| compound | symmetry | system | functional | remark | computed band gap Eg [eV] |
|---|---|---|---|---|---|
| Mg4Y5Zn | P4/mmm | (101) surface, 10.8 Å film | HSE | - | 0.00 |
| dicesium cerium hexachloride (Cs2CeCl6) | Fm-3m | - | GGA-PBEsol | - | 1.85 |
| Ca2MgO3 | Immm | (100) surface, 9.7 Å film | HSE03 | - | 3.02 |
| WMoCrC3 | P3m1 | (11-20) surface, 8.5 Å film | r²SCAN | - | 0.00 |
| HfPtSe2Te2 | Cm | sheet, 2 layers | DFT-LDA | - | 0.00 |
| Ge6SiC | R3m | - | GGA-PBEsol | - | 0.00 |
| FeCoPt | P-6m2 | - | rev-vdW-DF2+SOC | - | 0.00 |
| lanthanum gallium telluride (La2GaTe) | R-3m | (11-20) surface, 8.6 Å thick film | r²SCAN | - | 0.00 |
| HfPd4Au4 intermetallic | I4/mmm | (001) surface, 7.8 Å thick film | GGA-PBEsol | - | 0.00 |
| CdLiAgSiSe4 | I-4 | - | MGGAC | - | 2.16 |
| calcium zinc silicide (Ca3Zn2Si4) | C2/m | (010) surface, 6.1 Å thick film | HSE12s | - | 0.00 |
| cesium copper gold chloride (Cs2CuAuCl6) | I4/mmm | (100) surface, 14.2 Å thick film | MS0 | doubtful: the result may owe much to the strain of another method's geometry | 1.06 |